Ni5S8 (space group C2/m), -1% biaxial strain in the (001) plane by PBE → longest Ni bond length in the first coordination shell 2.632 Å, out-of-plane strain normal to (001) 0.658 %
w-aluminium nitride, at 10 gigapascals by PBEsol → cell length a 3.071 Å, c-axis length 4.902 Å, D_calc 3.399 g/cc, mean nearest-neighbour distance 1.864 Å, min. N–1NN distance 1.864 Å, longest N bond length in the first coordination shell 1.876 Å; vs measured: AlN (hexagonal, P63mc) at ambient pressure: density = 3.25 g/cm³ (293 K); AlN (wurtzite, P63mc) at ambient pressure: a = 3.11, c = 4.98 Å (298 K, ultrafine powder, X-ray diffraction)